DFT results

HSE06+SOC predicts that the InAlAs (18.75% In)/In0.4375Al0.5Ga0.0625P heterojunction (substrate: AlAs(001)) has an electron barrier from the first layer into the second of -0.104 eV, a hole barrier from the first layer into the second of 0.374 eV, a calculated first layer's gap of 1.87 eV and a calculated second layer's gap of 2.14 eV.